* adsorbed CH₃NC(CH₃)NCH₂ on Al/Sc-terminated Al₃Sc(111): optB88-vdW//rev-vdW-DF2 (remark: the same calculation in rev-vdW-DF2 missed its lab check on binding energies) adsorption free energy in the harmonic approximation at 200 °C and 10 Pa -1.67 eV, adsorption free energy in the harmonic approximation at 300 °C and 10 Pa -1.37 eV, adsorption free energy in the harmonic approximation at 400 °C and 10 Pa -1.08 eV
* SiH₂CH₃* → CH₃* + SiH₂* on Si-terminated NiSi₂(111): harmonic transition-state theory on r²SCAN+rVV10//rev-vdW-DF2 (remark: the same calculation in rev-vdW-DF2 missed its lab check on barriers) log10(k1/s⁻¹), forward step, T = 200 °C -2.7, log10(k1/s⁻¹), forward step, T = 300 °C -0.1, log10(k1/s⁻¹), forward step, T = 400 °C 1.6, log10 of the reverse rate constant in s⁻¹ at 300 °C, per site at unit coverages -1.0
* polar orthorhombic (Pca21) Hf0.5Zr0.5O2 with Y on 6.25% of the cation sites and Ta on 6.25% of the cation sites, stress-free, one quasi-random Hf14Zr14Y2Ta2O64 cell, single domain, axis 1 the long one and 3 along the polarization as counted from fluorite: r2SCAN meta-GGA (remark: not checked against measurements) 33 component of the piezoelectric stress tensor e -1.41 C m⁻², 31 component of the piezoelectric stress tensor e -2.00 C m⁻², 32 component of the piezoelectric stress tensor e -1.65 C m⁻², 15 component of the piezoelectric stress tensor e -0.31 C m⁻², 24 component of the piezoelectric stress tensor e 0.70 C m⁻²
* an isolated pair of neutral Ge and Tc atoms, lowest electronic state found, classical scattering by the repulsive part of the potential, Ge striking Tc at rest, by laboratory energy: scalar-relativistic r²SCAN (remark: not checked against measurements) nuclear stopping cross section per target atom at a projectile energy of 174 eV 370 eV Å², nuclear stopping cross section per target atom at a projectile energy of 523 eV 695 eV Å², nuclear stopping cross section per target atom at a projectile energy of 1742 eV 1250 eV Å², nuclear stopping cross section per target atom at a projectile energy of 5225 eV 2040 eV Å²
* polar orthorhombic (Pca21) Hf0.25Zr0.75O2 with Ge on 6.25% of the cation sites, stress-free, one quasi-random Zr23Hf7Ge2O64 cell, uniform polarization reversal with oxygen crossing the cation planes, through Pbcm: r²SCAN+rVV10 (remark: this method missed its lab check; real films switch at far lower fields) forward-switching intrinsic Ec, from the steepest gradient of the energy–polarization path 17.2 MV/cm, homogeneous-switching coercive field from the path's steepest slope, backward 17.2 MV/cm
* 4H-SiC, cadmium dopant on a silicon site, most stable configuration of each charge state: HSE06 hybrid DFT (remark: not checked against measurements) charge-state transition level (0/1-) referenced to the VBM 1.04 eV, pressure coefficient of the (0/-1) transition level relative to the valence band maximum 3 meV/GPa, rate of change with pressure of EC − ET for the (0/-1) level -1 meV/GPa
* adsorbed Hf(HI)(NH)I on Hf/N-terminated HfN(100): r²SCAN+rVV10//rev-vdW-DF2 (remark: the same calculation in rev-vdW-DF2 missed its lab check; the program warned about an electronic state; some starts fell apart, so it may be short-lived) E_form using solid Hf and HI, NH₃ and H₂ gases as references -4.34 eV
* a-SiO₂ with a surface OH coverage of 4.1 per nm², MoF6 adsorbed on a full inhibitor layer of trimethoxy(propyl)silane (bound by Si(nPr)(OMe)3 + H* → SiC5H13O2* + CH4O; 2.8 per nm²), less one molecule per cell,, lateral cell area: 1.45 nm²: r²SCAN+rVV10 (remark: not checked against measurements; one patch of a glass that a learned potential made; the slab has a lower form) adsorption energy for molecular (undissociated) adsorption, negative if favourable -0.57 eV
* P substitution for Si at the (113) TB of C54 TiSi₂, substituting on the most compressed Si site, one solute atom per 0.72 nm², with a the shortest axis and c the longest: r2SCAN meta-GGA (remark: not checked against measurements) segregation energy from substitutional solution in the TiSi₂ bulk (negative when the solute is bound) -0.20 eV
* adsorbed Ru(C₂H₅)Cl(CO)₃ on Al-terminated RuAl(100): rev-vdW-DF2 (remark: some starts fell apart, so it may be short-lived) minimum bond length from adsorbed-species ruthenium to surface aluminum 2.68 Å, minimum bond length from adsorbed-species carbon to surface aluminum 2.15 Å, minimum bond length from adsorbed-species chlorine to surface aluminum 2.27 Å, d_max(Ru-C) within the adsorbate 2.21 Å, internal C-C bond length of the adsorbate 1.51 Å, d_max(C-O) within the adsorbate 1.18 Å
* a-InGaZnO₄ (cooling rate 3 K/ps), O atom (neighbours Ga at 1.82 Å (which has 4 O), Zn at 1.92 Å (4 O), Zn at 1.99 Å (4 O); 2.47 Å from the defect) at interstitial H (charge -1; as H on metal; nearest metals Zn at 1.7 Å, In at 2.0 Å, Ga at 2.4 Å, Zn at 3.0 Å and Ga at 3.1 Å): r2SCAN meta-GGA (remark: such values missed their lab check; a learned potential made the glass; usually not the lowest form at this charge) electric quadrupole coupling constant C_Q of the O-17 nucleus 4.72 MHz, quadrupole asymmetry parameter η 0.37
* reaction Me-amd* → CH3NC(CH3)NCH2* + H* on Ir(111), Me-amd: N,N'-dimethylacetamidinate: rev-vdW-DF2 (remark: not checked against measurements) reaction energy E_rxn, non-interacting separate adsorbates -0.35 eV